First-principles data

We ran r2SCAN meta-GGA on AsGa2InP2 (space group P3m1, #156) (remark: without LO-TO splitting) and found that its highest zone-center phonon is 360 cm-1.

We ran PET-MAD-S 1.6 (machine-learned potential) on Ag3LaSi2 (space group P6/mmm, #191) and found that its formation energy is -0.10 eV/atom.